Calculated properties

Formula & Symmetry & Case & Functional & Remark & Net magnetic moment [μB per atom] \\
\hline
Pd3Ni & I4/mmm & (100) surface, 7.6 Å film & GGA-PBEsol & - & 0.46 \\
Y3UBi4 & Pm-3m & - & DFT-LDA & - & 0.35 \\
Fe$_{2}$CoB$_{2}$ (101) surface & P4/mbm & 3.8 Å thick film & BEEF-vdW & - & 1.00 \\
Fe4Rh5Zn & P4/mmm & (110) surface, 8.4 Å film & HSEsol & - & 1.85 \\
Pt$_{3}$Ni$_{5}$ (110) surface & P4/mmm & 7.5 Å thick film & GGA-PBEsol & - & 0.52 \\
Heusler GdCu$_{2}$In & - & - & OFR2 & - & 1.76 \\
ZnMoF$_{6}$ & C2/m & atomically thin sheet, 1L nanosheet & r²SCAN+rVV10 & - & 0.25 \\
MnFe2Ge & F-43m & (110) surface, 4.0 Å film & HSE06 hybrid DFT & - & 2.48 \\
Zr2FeIn & P4/mmm & (110) surface, 6.7 Å film & r2SCAN meta-GGA & doubtful & 0.17 \\
CrPS$_{3}$Te & C2/m & - & r²SCAN+rVV10 & - & 0.50 \\
NbWV$_{2}$S$_{5}$Te$_{3}$ & Pm & - & rev-vdW-DF2 & - & 0.11 \\
BaMoF$_{6}$ (11-20) surface & R-3m & 3.7 Å thick film & r2SCAN meta-GGA & - & 0.25 \\
Co$_{2}$Pt$_{4}$CuAl (010) surface & Cm & 4.1 Å thick film & GGA-PBEsol & - & 0.58 \\
FeWO$_{4}$Cl & P4/nmm & atomically thin sheet, 1L nanosheet & r2SCAN meta-GGA & not the ground state & 0.71 \\
cotunnite-type MnF2 & Pnma & (001) surface, 3.4 Å film & HSE06 hybrid DFT & not the ground state & 1.67 \\
Tb$_{2}$Pd$_{2}$In (100) surface & P4/mbm & 3.8 Å thick film & PBEsol+SOC & - & 2.30 \\
CrAsTe & Pca21 & (100) surface, 12.6 Å film & DFT-LDA & - & 1.00 \\
URh2Ge2(100) slab & P4/nmm, No. 129 & 6.2-Å-thick slab & HSE06 hybrid DFT & not the ground state & 0.61 \\
MnFe$_{3}$Co$_{2}$ (100) surface & Cmmm & 7.9 Å thick film & r²SCAN+rVV10 & - & 2.63 \\
MnCoGe & Pnma & (001) surface, 3.5 Å film & PBEsol+SOC & - & 1.48 \\
Co$_{3}$PdNi (001) surface & Cmcm & 8.1 Å thick film & GGA-PBEsol & - & 1.25 \\
Li$_{3}$CeSb$_{2}$ (10-10) surface & P-3m1 & 11.8 Å thick film & GGA-PBEsol & - & 0.16 \\
Mn$_{2}$Fe$_{5}$Al (100) surface & I4/mmm & 7.7 Å thick film & HISS & - & 2.70 \\
Co$_{4}$Pt$_{5}$Cu & P4/mmm & - & r²SCAN+rVV10 & - & 1.00 \\
RuCoNiAl & - & (100) film, about 7 Å thick, with Pt for the outermost Al & r2SCAN meta-GGA & - & 1.01 \\
brannerite-type UTi$_{2}$O$_{6}$ (110) surface & - & 3.4 Å thick film & GGA-PBEsol & - & 0.22 \\
FePt$_{3}$Ni$_{3}$ (11-20) surface & R3m & 5.3 Å thick film & r2SCAN meta-GGA & - & 0.96 \\
Mn$_{3}$Al$_{2}$B$_{2}$ (100) surface & Cmmm & 7.1 Å thick film & mTASK & - & 1.33 \\
MnNi$_{2}$ & - & slab model of the (001) surface, parent-cubic {100} orientation, thickness of about 11 Å, with replacement of the outermost manganese by cobalt & HSE06 hybrid DFT & - & 1.44 \\
Ta$_{2}$NbVN$_{4}$ (11-20) surface & P-6m2 & 5.8 Å thick film & r²SCAN+rVV10 & - & 0.05 \\
RuIr$_{2}$Co$_{2}$ & - & slab model of the (0001) surface, around 10 Å in thickness, indices relative to the ordered structure's axes, outermost Ir exchanged for Rh & BEEF-vdW & - & 0.90 \\
Co2Ni3Cu & P-3m1 & (0001) surface, 18.2 Å film & r2SCAN meta-GGA & - & 0.98 \\